Computed values

Task: estimate the r2SCAN meta-GGA result for Ir replacing Pt (next to 2 Ag and 10 Pt) in Ag3Pt13 in P-6m2, no. 187 (1 out of 26).
Answer: substitution energy 0.51 eV

Q: What does HSE06+D3(BJ) give for In replacing Sn (next to 3 S and 3 Se) in Hf2S5Se3Sn2 in P3m1, no. 156 (1 out of 6) (remark: doubtful: it includes the strain energy of another functional's geometry)?
A: The substitution energy is 0.66 eV.

Task: estimate the DFT (PBEsol) result for Ge replacing Al in Al2FeRu in Fm-3m, no. 225 (1 out of 16).
Answer: substitution energy 0.27 eV

Q: What does DFT (PBEsol) give for Ru replacing Fe in Fe2Mn2Ni11Pt in P2/m, no. 10 (1 out of 4)?
A: The substitution energy is 1.09 eV.

Task: estimate the BEEF-vdW result for Sn replacing Sb in Cu2LiSbSe4 in I-42m, no. 121 (1 out of 4) (remark: doubtful: it includes the strain energy of another functional's geometry).
Answer: substitution energy -0.71 eV

Q: What does PET-OMat-S (machine-learned potential) give for N replacing P (next to 2 Al and 2 B) in AlAsB2P2 in C2, no. 5 (1 out of 12)?
A: The substitution energy is 0.23 eV.

Task: estimate the HSE06 hybrid DFT result for Sr replacing Ba in BaLaSi2 in P21/m, no. 11 (1 out of 8).
Answer: substitution energy 0.05 eV

Task: estimate the r²SCAN+rVV10 result for Zn replacing Ge in rutile germanium(IV) oxide (1 out of 16) (remark: doubtful: it includes the strain energy of another functional's geometry).
Answer: substitution energy 4.85 eV